Computed values

Calculations on gaseous SbCl2I⁻ (doublet, anion of: dichloroiodoantimony) with ωB97X-D3(BJ) yield a shortest Sb-Cl distance (center to ligand) of 2.364 Å, a longest Sb-Cl distance (center to ligand) of 2.551 Å, a Sb-I distance of 2.952 Å, a Cl-Sb-Cl angle of 90 degrees, a smallest Cl-Sb-I angle of 91 degrees and a largest Cl-Sb-I angle of 178 degrees.